Computed values

MgI2 [#166], 2D form, number of layers: 2
functional: r2SCAN+rVV10
ionization energy: 6.71 eV

Bi2SSe2 [#62]
functional: HSE12
calculated band gap Eg: 1.88 eV